First-principles data

crystal; space group; system; expt.; theory; remark; result
Tl6MoBr12; P-1; -; -; r2SCAN+rVV10; -; "6s-projected local density of states at the Fermi level per eV per thallium atom 0.12; 6p-projected local density of states at the Fermi level per eV per thallium atom 0.019; 4d-projected local density of states at the Fermi level per eV per molybdenum atom 1.10; 4p-projected local density of states at the Fermi level per eV per bromine atom 0.16"
CoPd₃; P4/mmm; -; Co0.25Pd0.75 (alloy, Fm-3m): magnetic anisotropy constant 0.07 MJ/m³ (perpendicular film anisotropy Ku = MsHk/2, 50 nm sputtered film on MgO seed, nominal composition, approximate); r2SCAN + SOC; -; "magnetocrystalline anisotropy constant 1.29 MJ/m³; magnetocrystalline energy 0.45 meV per magnetic atom; magnetocrystalline anisotropy field μ₀H_A 5.2 T; magnetic hardness parameter √(K/(μ₀M_s²)) 2.03; theoretical maximum energy product 78 kJ/m³"
Ca₂Rh₃Au; R3̄m; Au-197 Mossbauer data; -; DFT-r2SCAN; -; "quadrupole splitting ΔE_Q of Au -3.47 mm/s; EFG tensor eigenvalue V_zz for Au -32.7 ×10²¹ V/m²; η_Q(Au) 0.00"
Sr₅Nb₄O₁₅; P3̄c1; free carriers (electrons); -; HSE06 + SOC; -; "S (300 K, doping 1e+18 cm⁻³) -564 μV K⁻¹; S (300 K, doping 1e+19 cm⁻³) -368 μV K⁻¹; S (300 K, doping 1e+20 cm⁻³) -198 μV K⁻¹; S (300 K, doping 1e+21 cm⁻³) -133 μV K⁻¹"
Y₂MoO₃(SeO₃)₃; P1̄; C substituting for O (C(O)), 2i site at (0.08, 0.6, 0.38), under the growth conditions most favorable for the defect; -; r2SCAN with HSE06 band edges; further charges may be stable; ΔE_f(q = +3) with the Fermi energy at the VBM 0.08 eV
Ti₂NiGe₂; C2/m; -; -; DFT-r2SCAN; -; A_U 0.19
Zr₆Co₅Cu; Immm; -; -; r2SCAN + SOC; -; Cu orbital moment for magnetization along the b axis 0.007 μ_B
CuPdS₄; P1̄; -; -; r2SCAN+rVV10; -; resistivity–mean free path product along the worst axis 93.1 ×10⁻¹⁶ Ω m²
Rb₃Na₂IrO₆; C2/m; -; -; DFT-r2SCAN; -; "EFG tensor eigenvalue V_zz for Ir -6.38 ×10²¹ V/m²; η_Q(Ir) 0.61"
CrTeSe; P3m1; -; -; r2SCAN + SOC; -; "Cr orbital moment for magnetization along the c axis -0.004 μ_B; Te orbital moment for magnetization along the c axis 0.010 μ_B; Se orbital moment for magnetization along the c axis 0.005 μ_B; orbital moment of Cr for a-axis magnetisation 0.011 μ_B; orbital moment of Te for a-axis magnetisation 0.013 μ_B; orbital moment of Se for a-axis magnetisation 0.005 μ_B"
Sc₈Se₃S₄; C2/m; -; -; DFT-r2SCAN; -; "lowest plasmon excitation energy 12.03 eV; width of the hyperbolic region 0.00 eV"
TiAg₄; I4/m; -; -; r2SCAN + SOC; -; "Ti orbital moment for magnetization along the c axis -0.001 μ_B; orbital moment of Ti for a-axis magnetisation 0.009 μ_B"